Calculated properties

| compound | space group | theory | Re εr at 633 nm wavelength | dielectric loss factor ε″ at 633 nm wavelength |
|---|---|---|---|---|
| orthorhombic AlHf4N2 | Cmcm | DFT-r2SCAN | 0.50 | 18 |
| cubic ZnNi3C | Pm-3m | DFT-r2SCAN | 0.25 | 17 |
| orthorhombic ordered Ba0.5Ca0.5Zn5 | Pmmm | DFT-r2SCAN | -6.8 | 27 |
| monoclinic Co2FeTi8 | C2/m | DFT-r2SCAN | 8.6 | 28 |